Simulation summary

diffusion of the Al vacancy along the coincidence interface of RuAl(110) with Ta-terminated WC-type TaN(0001) (lattices matched 6:10 by surface cells, in-plane rotation 24.7°, TaN lattice strained to fit by 1.6% and -0.5%) was studied in RPBE (remark: the same calculation in r2SCAN missed its lab check; an idealized interface; not relaxed in its magnetic state), where its defect formation energy at the boundary minus that of the same defect in bulk RuAl equals -1.07 eV.